DFT results

r2SCAN predicts that LuFe2Si2 (I4/mmm) has an atomic volume of 14.2 Å^3/atom.
PET-MAD-S 1.6+D3(BJ) (machine-learned potential) gives Ca2Cl6CsNa (R3) a C44 of 12.77 GPa, a Poisson's ratio (Voigt–Reuss–Hill average) of 0.315, a speed of sound (longitudinal, polycrystalline) of 3.973 km/s, a transverse wave speed cT in a polycrystalline solid of 2.065 km/s and a θD^el of 223.8 K.
PBEsol gives Ni2Ta (Immm) a bulk modulus of 235 GPa.
HSE06 gives Rh2RuTi3 (P4/mmm) a calculated band gap of 0.00 eV.
PET-OMat-S (machine-learned potential) predicts that Br2Cd2Cl4CsK (I4/mmm) has a θD^el of 183.8 K.
PET-OMAD-S (machine-learned potential) gives PbSe2Sn2Te (P3m1) a bulk modulus of 47 GPa.
PET-OMat-S (machine-learned potential) predicts that Au2Sc3Sn3 (P-62m) has a polycrystalline shear modulus in the Voigt-Reuss-Hill approximation of 38.45 GPa, a Hill Young's modulus EH of 99.74 GPa, a C11 of 132.3 GPa, a C12 of 53.88 GPa, a C13 of 64.15 GPa and a C33 of 109.6 GPa.
PBEsol predicts that O3V (P6322) has an atomic volume of 11.2 Å^3/atom.